Calculations on wurtzite AlN (P63mc) with PBEsol on HSE06 bands+SOC yield an electron mobility (directional average, 300 K) of 793.5 cm²/(V s), a μe,ab (300 K) of 916.1 cm²/(V s), an electron mobility (∥ c, 300 K) of 548.4 cm²/(V s), an average in-plane electron mobility at 300 K (strain plane) of 732.2 cm²/(V s), an out-of-plane component of the electron mobility μn under in-plane strain (300 K) of 916.1 cm²/(V s) and a 300 K hole mobility μp, avg. over crystal directions of 69.20 cm²/(V s). In experiments on AlN (P63mc), the electron mobility is 426 cm²/(V s) and the hole mobility is 14 cm²/(V s) (298 K).